DFT results

compound, functional, remark, result
BL InBr₃, r2SCAN+rVV10, -, separation work 0.177 J/m²; shear stiffness 8.90 GPa/nm; van der Waals gap (nucleus to nucleus) 3.21 Å
Fm-3m Ag(110) on Pm-3n V3Sn(110), r2SCAN+rVV10, -, interface separation energy 3.47 J/m²; shortest interfacial contact distance 2.58 Å; contact potential difference Φ(Ag) − Φ(V₃Sn) 0.443 eV
VIr₃(111) (Pm3̄m) grown on Si₂N₂O(110) (Cmc2₁), r2SCAN+rVV10, this method failed a lab check: work of separation, interface separation energy 2.69 J/m²
"Mg(0001) (P6₃/mmc) grown on TaAs₂(101̄) (C2/m), lattice match 3", r2SCAN+rVV10, -, interface separation energy 1.36 J/m²; shortest interfacial contact distance 2.52 Å; contact potential difference Φ(Mg) − Φ(TaAs₂) -1.21 eV
Pm-3m ScPd3(100) on P21/c Co2Al9(001), r2SCAN+rVV10, -, interface separation energy 5.12 J/m²; shortest interfacial contact distance 2.49 Å; contact potential difference Φ(ScPd₃) − Φ(Co₂Al₉) 0.620 eV
WC(101̄0) (P6̄m2) grown on Cu₂CdSiTe₄(001) (I4̄2m), r2SCAN+rVV10, this method failed a lab check: work of separation, interface separation energy 0.978 J/m²
"Hf₅Te₄(100) (I4/m) grown on HoS(100) (Fm3̄m), lattice match 2", r2SCAN+rVV10, -, interface separation energy 0.471 J/m²; shortest interfacial contact distance 3.10 Å; contact potential difference Φ(Hf₅Te₄) − Φ(HoS) 1.53 eV
P6/mmm YCu5(11-21) on Pnma BeAl2O4(010), r2SCAN+rVV10, this method failed a lab check: work of separation, interface separation energy 1.44 J/m²
MnS(100) (Fm3̄m) grown on Al₂O₃(112̄3) (R3̄c), r2SCAN+rVV10, -, interface separation energy 1.39 J/m²; shortest interfacial contact distance 2.10 Å; interface dipole Δ 0.906 eV
"In(001) (I4/mmm) grown on YPt₂(100) (Fd3̄m), lattice match 2", r2SCAN+rVV10, -, interface separation energy 2.65 J/m²; shortest interfacial contact distance 2.63 Å; contact potential difference Φ(In) − Φ(YPt₂) 0.114 eV
"Au(111) (Fm3̄m) grown on HfTe₃(101) (P2₁/m), lattice match 3", r2SCAN+rVV10, -, interface separation energy 0.981 J/m²; shortest interfacial contact distance 2.67 Å; contact potential difference Φ(Au) − Φ(HfTe₃) 0.485 eV
Ti(0001) (P6₃/mmc) grown on Tl₂O(0001) (R3̄m), r2SCAN+rVV10, this method failed a lab check: work of separation, interface separation energy 1.54 J/m²
CaTe(100) (Fm3̄m) grown on CaCrO₄(110) (I4₁/amd), r2SCAN+rVV10, -, interface separation energy 0.554 J/m²; shortest interfacial contact distance 2.31 Å; interface dipole Δ -0.445 eV
"Gd₂Ti₂O₇(100) (Fd3̄m) grown on ZnAl₂S₄(100) (Fd3̄m), lattice match 2", r2SCAN+rVV10, -, interface separation energy 1.47 J/m²; shortest interfacial contact distance 1.79 Å; interface dipole Δ -2.92 eV
"TiW(110) (Fd3̄m) [bcc (110)] grown on CdZnTe₂(100) (P4̄m2) [zincblende (110)], lattice match 4", r2SCAN+rVV10, this method failed a lab check: work of separation, interface separation energy 1.99 J/m²
Pd(111)/ZrO₂(001) (tetragonal zirconia type), r2SCAN+rVV10, this method failed a lab check: a work of adhesion's change between two substrates, work of interfacial separation per unit area 1.22 J/m²; work of adhesion (lesser of the work of separation and twice the metal surface energy) 1.22 J/m²; equilibrium contact angle 111 degrees
TiRu(110) (Pm3̄m) grown on Mo(110) (Im3̄m), r2SCAN+rVV10, -, interface separation energy 6.07 J/m²; shortest interfacial contact distance 2.69 Å; contact potential difference Φ(TiRu) − Φ(Mo) -0.151 eV
"Pnma Sb2Se3(101) on Fm-3m CaSe(100), fit 2", r2SCAN+rVV10, -, interface separation energy 0.373 J/m²; shortest interfacial contact distance 3.04 Å; interface dipole Δ 0.435 eV
Ni₃B(011) (Pnma) grown on Cu₂HgGeS₄(110) (I4̄2m), r2SCAN+rVV10, this method failed a lab check: work of separation, interface separation energy 2.15 J/m²
Zr₃Te(110) (I4̄) grown on Ta(110) (Im3̄m), r2SCAN+rVV10, -, interface separation energy 3.97 J/m²; shortest interfacial contact distance 2.74 Å; contact potential difference Φ(Zr₃Te) − Φ(Ta) -1.41 eV
Ir(111)/orthorhombic perovskite-structured CaZrO₃(001), r2SCAN+rVV10, this method failed a lab check: a work of adhesion's change between two substrates, work of interfacial separation per unit area 1.57 J/m²; work of adhesion (lesser of the work of separation and twice the metal surface energy) 1.57 J/m²; equilibrium contact angle 117 degrees
"WS₂(0001) (P6₃/mmc) grown on GaSb(110) (F4̄3m), lattice match 3", r2SCAN+rVV10, -, interface separation energy 0.221 J/m²; shortest interfacial contact distance 3.35 Å; interface dipole Δ 0.127 eV
Bi₂GeTe₄(0001) (R3̄m) grown on PbF₂(111) (Fm3̄m), r2SCAN+rVV10, -, interface separation energy 0.341 J/m²; shortest interfacial contact distance 3.56 Å; interface dipole Δ 0.0382 eV
AlN(101̄0) (P6₃mc) grown on GeSe(100) (Pnma), r2SCAN+rVV10, -, interface separation energy 1.14 J/m²; shortest interfacial contact distance 1.99 Å; interface dipole Δ 0.281 eV